Simulation summary

1. zinc-blende indium(III) phosphide (F-43m), (110)-oriented surface, 10.5 Å slab: LDA (remark: doubtful: it includes the strain energy of another functional's geometry) surface energy 0.78 J/m² [expt.: surface energy 0.86 J/m² (single crystal, (110) face, indentation bend fracture)]
2. AlB2N2P (Imm2), (100) surface, 5.3 Å film: PBEsol surface energy 0.83 J/m²